First-principles data

We ran GGA-PBEsol on perovskite SrZrO3 with 1 Zr vacancy and 2 O vacancies in 8 formula units (lowest arrangement found, stress-free, space group P1, pseudocubic axes a ≤ b ≤ c) (remark: the same calculation in r2SCAN+rVV10 missed its lab check; the perovskite cell is partly reconstructed) and found that its soft-mode frequency along a is 227 cm-1, its soft-mode frequency along b is 219 cm-1, its soft-mode frequency along c is 204 cm-1, its soft-mode share of the ionic permittivity along a is 0.12, its soft-mode share of the ionic permittivity along b is 0.15 and its soft-mode share of the ionic permittivity along c is 0.14.

When a surface In atom (bonded to 5 O, and to N of the adsorbate; 1.7 Å below the adsorbate-free surface's top heavy atom; one of 3 alike) beside the adsorbed product of the step OH* + N2H4 → NHNH2* + H2O on hydroxylated bixbyite In2O3(111) surface with 3.4 bridging OH groups per nm² (coverage 0.56 per nm²) is calculated with r2SCAN+rVV10 (remark: the product may have lower forms), the shortest bond length In-O is 2.12 Å, the longest bond length In-O is 2.24 Å and the bond length In-N (to the adsorbate) is 2.39 Å.

We ran r2SCAN+rVV10 on the reaction SiH2Cl2(g) → SiH2Cl* + Cl* (dissociative adsorption; SiH2Cl goes to the N atom and Cl to the Al atom) at two bonded surface atoms (bare Al and bare N) on clean (11-20) AlN (1.07 nm² cell) and found that its change in the cell's outward dipole (with the products adsorbed, from the surface before the step) is -0.09 e Å.

We ran r2SCAN+rVV10 on t-PbZr0.5Ti0.5O3(001) (space group P4mm) between VN(001) electrodes in short circuit (17 cation planes thick, ending in PbO, ordered alloy, rock-salt VN strained to fit the film, abrupt single-domain model) (remark: not checked against measurements) and found that its out-of-plane strain in the film's middle (relative to the bulk at the same in-plane lattice) is 0.4 % and its mean out-of-plane polar cation-anion offset in the bulk is 0.42 Å.

We ran r2SCAN on r2SCAN+rVV10 geometries on fluorine-doped 2H-MoSe2 (P63/mmc) at a doping level of 6.7×10²⁰ atoms/cm³ (2.08% Se-site substitution) (bulk layered crystal, periodic array of neutral dopants, at the undoped r2SCAN+rVV10 lattice, site symmetry m, no spin-orbit coupling) (remark: not checked against measurements; another form is close in energy, and other methods may prefer it) and found that its share of the conduction band edge on F is 0.9 % and its spin splitting of the conduction band edge (minority minus majority) is 0.006 eV.

We ran ωB97M-V//ωB97X-D3(BJ) on the homogeneous gas reaction in which TiBr4 and In(CH3)3 swap ligands to yield Ti(CH3)Br3 and In(CH3)2Br (remark: not checked against measurements) and found that its reaction enthalpy at 298 K is -29.6 kJ/mol, its Gibbs energy of reaction at 100 °C and 1 bar is -33.3 kJ/mol, its Gibbs energy of reaction at 200 °C and 1 bar is -35.1 kJ/mol, its Gibbs energy of reaction at 300 °C and 1 bar is -37.0 kJ/mol and its Gibbs energy of reaction at 400 °C and 1 bar is -39.0 kJ/mol.

We ran r²SCAN on an O atom (bonded to 3 Ga; 3.66 Å from the defect) at an O vacancy (charge +2; the missing O was bonded to 1 In and 2 Ga; nearest metals Ga at 2.1 Å, In at 2.3 Å, Ga at 3.1 Å, Ga at 3.5 Å and In at 3.6 Å) in amorphous ternary oxide containing indium and gallium in a mole ratio of 1 to 5 (remark: not checked against measurements; a learned potential made the glass; without the cell's charged background, about 0.2 eV higher per unit of positive charge; with the core hole its sign may differ) and found that its initial-state O 1s binding-energy shift (relative to its element's mean in the defect-free film) is 0.04 eV and its initial-state O 1s binding-energy shift (relative to the same atom without the defect) is 0.39 eV.

We ran RPBE-D3//r2SCAN+rVV10 on W(NtBu)2(NMe2)2 adsorbed on bare Cu2O(111) (coverage 0.81 per nm², intact) (remark: not checked against measurements) and found that its adsorption energy (negative if bound) is -3.60 eV.

When one impact of a neutral 50 eV Ar atom on Si(100)-(2×1), with one Br on each dimer atom (incident at 30° from the normal, on a line that passes 1.79 Å from Br 2.1 Å above the top and 1.40 Å from Si at the top, slab at 0 K) is calculated with PBEsol molecular dynamics (remark: not checked against measurements; one trajectory, not a mean), the number of the slab's bonds left broken (between the atoms that remain, after relaxing) is 10 and the number of new bonds in the slab (between the atoms that remain, after relaxing) is 13.

When Al on Zr's site next to W on Hf's site in HfZrO4 (Pc) (polar orthorhombic phase, Hf and Zr in alternate (001) planes, charge 0, spin 1/2, about C1 symmetry, nucleus: W with 7 O at 1.91 to 2.25 Å, part of the defect and with the most spin) is calculated with HSE06, the net spin on the atom (in its Voronoi cell) is 0.753 electrons, the net s spin on the atom (in its PAW sphere) is 0.040 electrons, the net p spin on the atom (in its PAW sphere) is 0.004 electrons and the net d spin on the atom (in its PAW sphere) is 0.730 electrons.

When the bond-breaking step that turns adsorbed SiHI3 into adsorbed SiHI2 plus iodine adatom on Co/Si-terminated CoSi2(110) is calculated with RPBE//rev-vdW-DF2 (remark: an earlier saddle may be higher; it probably has a faster way to split; no saddle, and the path may rise further), the energy of the proposed path's top relative to the gas-phase reactant is 0.48 eV.

We ran HSE06 on r2SCAN geometries on a Ga atom (bonded to 5 O; 3.58 Å from the defect) at an O vacancy with one H 2.6 Å away (charge -1; as H on metal; the missing O was bonded to 1 In and 2 Ga; the metals nearest to the vacant site are Ga at 1.4 Å, In at 1.9 Å, Ga at 2.1 Å, Zn at 3.1 Å and Ga at 3.4 Å) in amorphous In-Ga-Zn-O (In:Ga:Zn = 1:4:1) (remark: such values missed their lab check; a learned potential made the glass; metals trap two of the electrons, and in HSE06 such forms are almost never as stable as charge +1) and found that its quadrupole coupling C_Q of ⁷¹Ga is -28.4 MHz.

When the gas-phase dissociation GaMe3(py)⁺ → GaMe3 + pyridine⁺ (py: pyridine) is calculated with ωB97M-V//ωB97X-D3(BJ) (remark: not checked against measurements), the dissociation energy at 0 K is 2.45 eV.

When the aqueous cleavage of the Si-O bond of Si(OH)3-OAs(OH)2 (a cluster model of arsenic-doped oxide) by F⁻ with NH4⁺ (3 further explicit waters, etchant at 1 mol/L, its parts already together, associative path) is calculated with B3LYP-D4/C-PCM (remark: this method missed its lab check), the Gibbs energy rise at 25 °C (between the two points that set ωB97M-V's barrier) is 47.9 kJ/mol.

When a shorted capacitor of polar (Pca21) Hf0.5Zr0.5O2 (001) between Mo(110) electrodes (8 cation planes thick, ordered alloy, bcc Mo strained to fit the film, abrupt single-domain model, polarization counted from cubic fluorite, with Mg in place of all the outermost cations and 1 O removed for each outermost cation at its top interface, polarized toward the top interface) is calculated with PBEsol on r2SCAN+rVV10 geometries (remark: not checked against measurements; the film became distorted at an interface), the out-of-plane electric field in the film (negative if it opposes the polarization) is 3.8 MV/cm.

When tetragonal (P4mm) PbTiO3(001) sandwiched between short-circuited Fe(001) electrodes (17 cation planes thick, ending in PbO, bcc Fe strained to fit the film, abrupt single-domain model, planes counted from the interface that the polarization points away from) is calculated with r2SCAN+rVV10 (remark: not checked against measurements), the out-of-plane polar cation-anion offset in cation plane 7 is 0.41 Å, the out-of-plane polar cation-anion offset in cation plane 8 is 0.30 Å, the out-of-plane polar cation-anion offset in cation plane 9 is 0.41 Å, the out-of-plane polar cation-anion offset in cation plane 10 is 0.30 Å, the out-of-plane polar cation-anion offset in cation plane 11 is 0.40 Å and the out-of-plane polar cation-anion offset in cation plane 12 is 0.30 Å.

When the reaction O-H* + O-InCl2* → (O)2InCl* + HCl (later ligand exchange; following O-H* + InCl3 → O-InCl2* + HCl; the grafted In is bonded to one O and one OH of the surface) on amorphous SiO2 with 4.1 OH per nm² (1.45 nm² cell) is calculated with transition-state theory on rev-vdW-DF2//r2SCAN+rVV10 (remark: r2SCAN+rVV10 missed its lab check on barriers; may be largely strain; one patch of a glass that a learned potential made; the products lie above the transition state; the saddle may be that of another motion), the log10 of the rate constant of crossing the barrier in s⁻¹ (100 °C) is -4.4, the log10 of the rate constant of crossing the barrier in s⁻¹ (200 °C) is -0.6, the log10 of the rate constant of crossing the barrier in s⁻¹ (300 °C) is 1.9 and the log10 of the rate constant of crossing the barrier in s⁻¹ (400 °C) is 3.7.

We ran transition-state theory on HSE06-D3(BJ)//r2SCAN+rVV10 on the reaction SiH2Cl2(g) → SiH2Cl* + Cl* (dissociative adsorption; SiH2Cl goes to the Ge atom and Cl to the Sn atom) at neighbouring atoms of two dimers in one row (bare Ge and bare Sn) on otherwise H-covered Ge(001)-2×1 (2.56 nm² cell) (remark: r2SCAN+rVV10 missed its lab check on barriers) and found that its log10 of the rate of crossing the barrier in s⁻¹ (from the gas at 1 Torr, per free site, 300 °C) is 1.9, its log10 of the rate of crossing the barrier in s⁻¹ (from the gas at 1 Torr, per free site, 400 °C) is 1.8, its log10 of the rate of crossing the barrier in s⁻¹ (from the gas at 1 Torr, per free site, 500 °C) is 1.8, its log10 of the rate constant of crossing the barrier in s⁻¹ (from the adsorbed state, 300 °C) is 7.5, its log10 of the rate constant of crossing the barrier in s⁻¹ (from the adsorbed state, 400 °C) is 8.2 and its log10 of the rate constant of crossing the barrier in s⁻¹ (from the adsorbed state, 500 °C) is 8.7.

We ran r2SCAN-D4//ωB97X-D3(BJ) on the reactant complex of the gas-phase ligand exchange PtF6 + TiCl4 → PtClF5 + TiCl3F (triplet) (remark: not checked against measurements; strong spin-orbit coupling is left out) and found that its enthalpy at 298 K relative to the separated reactants is -96.0 kJ/mol.

When (100) cleavage of InP (F-43m) (cut between atomic planes 1.48 Å apart, with P outermost on one side and In on the other) is calculated with r²SCAN (remark: not checked against measurements; may depend on the slab's thickness), the rigid work of separation (both faces together, unrelaxed) is 3.59 J/m² and the rigid work of separation per broken bond is 1.96 eV.

When an O atom (bonded to 4 In; 3.78 Å from the defect) at interstitial H (charge -1; as a hydroxyl; nearest metals In at 2.4 Å, In at 2.7 Å, In at 2.8 Å, In at 2.8 Å and Zn at 3.2 Å) in amorphous ternary oxide containing indium and zinc in a mole ratio of 5 to 1 is calculated with r²SCAN (remark: such values missed their lab check; a learned potential made the glass; it may ionize in a larger cell; metals trap two of the electrons, and in HSE06 such forms are almost never as stable as charge +1; includes a lasting rearrangement of the glass), the quadrupole coupling C_Q of ¹⁷O is 2.11 MHz and the field-gradient asymmetry η is 0.73.

We ran transition-state theory on r2SCAN+rVV10 on the reaction Si-O + HCl → Si-Cl + H-O of one molecule with one Si-O bond in La2Si2O7 in the amorphous state (at one 1.69 Å bond picked as typical, with the attacked Si bonded to 4 O, and the leaving O to 2 Si and 1 La at angles of 90° and 135° to the bond) (remark: not checked against measurements; a learned potential made the glass; other bonds change too; may be several orders of magnitude too high; the search is unsure in glasses with a metal; the highest of 3 saddles; leaves out any barrier to the bond's final parting; includes a lasting rearrangement of the glass; no tunnelling or back reaction) and found that its log10 of the rate per bond in s⁻¹ (in equilibrium with the gas at 1 bar, 25 °C) is -50.5.

We ran r²SCAN on a Zn atom (bonded to 4 O; 3.79 Å from the defect) at interstitial H (charge +1; as a hydroxyl; nearest metals Zn at 2.2 Å, Ga at 2.3 Å, Zn at 2.4 Å, Zn at 2.6 Å and Ga at 2.6 Å) in amorphous Ga-Zn oxide (Ga:Zn = 1:1) (remark: not checked against measurements; a learned potential made the glass; without the cell's charged background, about 0.2 eV higher per unit of positive charge; with the core hole its sign may differ) and found that its initial-state Zn 1s binding-energy shift (relative to its element's mean in the defect-free film) is 0.10 eV and its initial-state Zn 1s binding-energy shift (relative to the same atom without the defect) is 0.15 eV.

When a Sn atom occupying a C lattice site in Si2CN4 (Aea2) is calculated with r2SCAN with HSE06 band edges + a polaron self-interaction correction (remark: a charge may not be stable; the host's gap may be too narrow), the transition level above valence band (+1/0) is 0.91 eV and the transition level below conduction band (+1/0) is 4.87 eV.